| Formula | Space group | Case | Method | Mean tensile surface stress (τ$_{11}$ + τ$_{22}$)/2 [N/m] |
|---|---|---|---|---|
| LuNaP$_{2}$S$_{6}$ | P$\bar{1}$ | (1 0 1) surface, S termination above S and S | r2SCAN | 0.3 |
| Rb2S3 | Cmc21 | (110) surface, ending in Rb over S and S | r2SCAN+rVV10 | 0.0 |
| BLaNRu | P4/nmm | (1 1 0) surface, a half layer of Ru termination above LaBN | r2SCAN | 1.9 |
| Hf$_{6}$InN | R$\bar{3}$ | (3$\bar{2}$$\bar{1}$2) surface, Hf$_{6}$InN termination above Hf$_{6}$InN | r2SCAN | 2.1 |
| CaLa2MoO6 | P21/c | (10-1) surface, ending in O over O and O | r2SCAN+U | 0.7 |
| Cr$_{2}$Si$_{2}$Y | I4/mmm | (1 0 1) surface, a half layer of Y termination above Cr | r2SCAN | 0.0 |
| CdGaPS | R3m | (11$\bar{2}$0) surface, CdGaPS termination above CdGaPS | r2SCAN | 0.6 |
| CrF$_{4}$Sr | I4/mcm | (0 0 1) surface, a half layer of Cr termination above 2 F | r2SCAN+U | -1.5 |